According to r²SCAN, K2GeH2 (#2) has a lowest plasma energy ħω_p over all polarisations of 1.48 eV, a second-highest principal plasma energy divided by the highest of 0.74, a flat-surface absorptance averaged over the solar spectrum of 68 %, a visible light transmittance of a film 200 nm thick of 15 %, a −ε′/ε″ (555 nm) of 0.00 and a reflectivity at 555 nm of 7 %.
At the r²SCAN level, Zr2MgN3 (#71) shows a lowest plasma energy ħω_p over all polarisations of 4.23 eV, a second-highest principal plasma energy divided by the highest of 0.88, a flat-surface absorptance averaged over the solar spectrum of 49 %, a visible light transmittance of a film 200 nm thick of 3 %, a −ε′/ε″ (555 nm) of 0.00 and a reflectivity at 555 nm of 15 %.
According to PBEsol, SnAuPtMg2Sb (#160) (wavelength: 633, thickness: 10) has a lowest plasma energy ħω_p over all polarisations of 5.75 eV, a second-highest principal plasma energy divided by the highest of 1, a reflectivity at 633 nm of 31 %, a −ε′/ε″ (633 nm) of 0.05, a CIE 1976 lightness (L*) of 61 and a red–green coordinate a* of 5.
According to r²SCAN+rVV10, Cu4Mg4LiGe4 (#111) has a lowest plasma energy ħω_p over all polarisations of 4.15 eV, a second-highest principal plasma energy divided by the highest of 1 and a flat-surface absorptance averaged over the solar spectrum of 44 %.
According to r²SCAN, AlPdO2 (#166) has a lowest plasma energy ħω_p over all polarisations of 1.07 eV, a second-highest principal plasma energy divided by the highest of 1, a flat-surface absorptance averaged over the solar spectrum of 58 %, a visible light transmittance of a film 10 nm thick of 70 %, a −ε′/ε″ (633 nm) of 0.00 and a reflectivity at 633 nm of 34 %.
According to r²SCAN, Hf2LuCaN4 (#166) has a lowest plasma energy ħω_p over all polarisations of 3.65 eV, a second-highest principal plasma energy divided by the highest of 1, a flat-surface absorptance averaged over the solar spectrum of 49 %, a visible light transmittance of a film 10 nm thick of 95 %, a −ε′/ε″ (633 nm) of 0.00 and a reflectivity at 633 nm of 11 %.
At the r²SCAN level, Sc3S4 (#12) shows a lowest plasma energy ħω_p over all polarisations of 2.83 eV, a second-highest principal plasma energy divided by the highest of 0.83, a flat-surface absorptance averaged over the solar spectrum of 68 %, a −ε′/ε″ (1064 nm) of 1.03, a reflectivity at 1064 nm of 62 % and a difference in %R between polarizations (λ = 1064 nm) of 19 points.
According to r²SCAN, Al6Au2Pt (#140) has a lowest plasma energy ħω_p over all polarisations of 6.67 eV and a second-highest principal plasma energy divided by the highest of 1.
According to r²SCAN, Ca2Sr3Ge (#213) (wavelength: 633, thickness: 10) has a lowest plasma energy ħω_p over all polarisations of 1.04 eV, a second-highest principal plasma energy divided by the highest of 1, a reflectivity at 633 nm of 60 %, a −ε′/ε″ (633 nm) of 0.67, a CIE 1976 lightness (L*) of 82 and a red–green coordinate a* of -4.
At the r²SCAN+rVV10 level, TaAs (P-6m2) (wavelength: 1240, thickness: 10) shows a lowest plasma energy ħω_p over all polarisations of 1.68 eV, a second-highest principal plasma energy divided by the highest of 0.72, a reflectivity at 1240 nm of 50 %, a −ε′/ε″ (1240 nm) of 0.00, a CIE 1976 lightness (L*) of 76 and a red–green coordinate a* of 0.00.
According to r²SCAN, Sc3Se3S (#214) (wavelength: 1000, thickness: 10) has a lowest plasma energy ħω_p over all polarisations of 2.76 eV, a second-highest principal plasma energy divided by the highest of 1, a spectral width of the transparent region above the lowest plasmon frequency of 0.00 eV, a reflectivity at 1000 nm of 9 %, a −ε′/ε″ (1000 nm) of 0.00 and a CIE 1976 lightness (L*) of 62.
At the r²SCAN level, Cs3Ge (#5) (wavelength: 555, thickness: 200) shows a lowest plasma energy ħω_p over all polarisations of 1.25 eV, a second-highest principal plasma energy divided by the highest of 0.98, a spectral width of the transparent region above the lowest plasmon frequency of 0.00 eV, a reflectivity at 555 nm of 12 %, a −ε′/ε″ (555 nm) of 0.00 and a CIE 1976 lightness (L*) of 43.
According to r²SCAN, Zn2NaO2 (#139) has a lowest plasma energy ħω_p over all polarisations of 2.72 eV, a second-highest principal plasma energy divided by the highest of 1, a flat-surface absorptance averaged over the solar spectrum of 43 %, a visible light transmittance of a film 10 nm thick of 95 %, a −ε′/ε″ (633 nm) of 1.86 and a reflectivity at 633 nm of 61 %.
According to r²SCAN, RbCs2O (#164) has a lowest plasma energy ħω_p over all polarisations of 0.33 eV, a second-highest principal plasma energy divided by the highest of 1, a flat-surface absorptance averaged over the solar spectrum of 69 %, a visible light transmittance of a film 10 nm thick of 82 %, a −ε′/ε″ (633 nm) of 0.00 and a reflectivity at 633 nm of 27 %.
At the r²SCAN level, La3SrKTe10 (#107) shows a lowest plasma energy ħω_p over all polarisations of 0.12 eV, a second-highest principal plasma energy divided by the highest of 1, a flat-surface absorptance averaged over the solar spectrum of 46 %, a −ε′/ε″ (1064 nm) of 2.95, a reflectivity at 1064 nm of 69 % and a difference in %R between polarizations (λ = 1064 nm) of 67 points.
According to r²SCAN, RbK3Mg2Sb2 (P4mm) has a lowest plasma energy ħω_p over all polarisations of 0.89 eV, a second-highest principal plasma energy divided by the highest of 1, a flat-surface absorptance averaged over the solar spectrum of 73 %, a visible light transmittance of a film 200 nm thick of 10 %, a −ε′/ε″ (555 nm) of 0.00 and a reflectivity at 555 nm of 16 %.
According to r²SCAN+rVV10, Ge3Te2S6 (#66) has a lowest plasma energy ħω_p over all polarisations of 0.01 eV, a second-highest principal plasma energy divided by the highest of 0.84, a flat-surface absorptance averaged over the solar spectrum of 61 %, a visible light transmittance of a film 200 nm thick of 6 %, a −ε′/ε″ (555 nm) of 0.00 and a reflectivity at 555 nm of 17 %.
At the r²SCAN level, Ti3CaN4 (#166) shows a lowest plasma energy ħω_p over all polarisations of 3.25 eV, a second-highest principal plasma energy divided by the highest of 1, a flat-surface absorptance averaged over the solar spectrum of 48 %, a visible light transmittance of a film 200 nm thick of 3 %, a −ε′/ε″ (555 nm) of 0.00 and a reflectivity at 555 nm of 16 %.
At the r²SCAN level, Hf3TaC2N2 (R-3m) shows a lowest plasma energy ħω_p over all polarisations of 6.05 eV, a second-highest principal plasma energy divided by the highest of 1, a flat-surface absorptance averaged over the solar spectrum of 26 %, a visible light transmittance of a film 10 nm thick of 71 %, a −ε′/ε″ (532 nm) of 1.42 and a reflectivity at 532 nm of 62 %.
According to r²SCAN, YCa2C6 (#12) has a lowest plasma energy ħω_p over all polarisations of 0.86 eV, a second-highest principal plasma energy divided by the highest of 0.83, a flat-surface absorptance averaged over the solar spectrum of 61 %, a visible light transmittance of a film 10 nm thick of 83 %, a −ε′/ε″ (633 nm) of 0.33 and a reflectivity at 633 nm of 27 %.
At the r²SCAN level, Th4Nd3N7 (#146) shows a lowest plasma energy ħω_p over all polarisations of 4.72 eV, a second-highest principal plasma energy divided by the highest of 1, a flat-surface absorptance averaged over the solar spectrum of 42 %, a visible light transmittance of a film 10 nm thick of 89 %, a −ε′/ε″ (633 nm) of 1.30 and a reflectivity at 633 nm of 53 %.
At the r²SCAN+rVV10 level, SeS (P4/nmm) shows a lowest plasma energy ħω_p over all polarisations of 1.47 eV, a second-highest principal plasma energy divided by the highest of 1, a flat-surface absorptance averaged over the solar spectrum of 30 %, a visible light transmittance of a film 10 nm thick of 91 %, a −ε′/ε″ (633 nm) of 1.85 and a reflectivity at 633 nm of 71 %.
At the r²SCAN level, Li2Na4GeSbS2 (#6) shows a lowest plasma energy ħω_p over all polarisations of 1.16 eV, a second-highest principal plasma energy divided by the highest of 0.91, a flat-surface absorptance averaged over the solar spectrum of 79 %, a visible light transmittance of a film 10 nm thick of 76 %, a −ε′/ε″ (633 nm) of 0.00 and a reflectivity at 633 nm of 18 %.
According to r²SCAN, MgAgSn (F-43m) has a lowest plasma energy ħω_p over all polarisations of 6.82 eV, a second-highest principal plasma energy divided by the highest of 1, a flat-surface absorptance averaged over the solar spectrum of 33 %, a visible light transmittance of a film 10 nm thick of 54 %, a −ε′/ε″ (633 nm) of 0.00 and a reflectivity at 633 nm of 17 %.